DFT results

We ran HSE06-D3(BJ)//r²SCAN+rVV10 with a CCSD(T) cluster correction on the etch step (*O)2SiF2 + HBr(g) → (*O)SiBrF2 + *OH (HBr breaking the Si-O back bond; once the site has reacted with 1 HF) on noncrystalline SiO2 surface with 4.1 OH per 100 Å² (at the Si that starts bonded to F at 1.57, F at 1.58, O at 1.60 and O at 1.61 Å, whose 1.61 Å bond breaks, 1.45 nm² cell) (remark: not checked against measurements; one patch of a glass that a learned potential made; one site of one small amorphous model; the surface is metastable, as it has a lower form) and found that its adsorption energy before reaction (negative if bound) is -0.45 eV and its reaction energy (from the separated reactants to the product) is 0.15 eV.

When the reaction SiH2Cl2(g) → SiH2Cl* + Cl* (dissociative adsorption; the two halves go to the two atoms of one dimer) at whichever two nearby dimer atoms give the lowest path (bare Si and bare Si) on bare Si(001)-(2×1) surface, biaxial strain +1.5% (2.44 nm² cell) is calculated with rev-vdW-DF2//r²SCAN+rVV10 (remark: not checked against measurements), the adsorption energy before reaction (negative if bound) is -0.42 eV and the reaction energy (from the separated reactants to the product) is -2.23 eV.

We ran r²SCAN+rVV10 on the reaction SnH4(g) → SnH3* + H* (dissociative adsorption) at the two atoms of one dimer (bare Ge and bare Ge) on 2×1 reconstruction of the clean Si(001) surface (2.36 nm² cell) (remark: not checked against measurements) and found that its adsorption energy before reaction (negative if bound) is -0.61 eV and its reaction energy (from the separated reactants to the product) is -2.02 eV.